Calculated properties

[HISS] substitutional N on the Si site near the Si(001) surface covered with SiO2, 1.5 Å into Si from interface 2, site bonded to 2 O and 2 Si (remark: one site in one model; a nearby site is lower; a lower state of another sort isn't counted; includes a wider rearrangement of the stack; its rebonding leaves an atom further out short of a bond; the same calculation in HSE06 missed its lab check): transition level above valence band of Si (0/-1) = 0.72 eV
[HSE06] near-interface O vacancy in HfSiO4/Si(001), amorphous HfSiO4 side, 4.0 Å from Si/HfSiO4 interface 1 at the upper Si(001) face, site with 2 Hf and 1 Si as bonded neighbors (remark: one site in one model; this method missed its lab check): transition level above valence band of Si (+1/0) = 0.93 eV, transition level below conduction band of Si (+1/0) = 0.20 eV, transition level above valence band of amorphous HfSiO4 (+1/0) = 3.79 eV, transition level below conduction band of amorphous HfSiO4 (+1/0) = 2.11 eV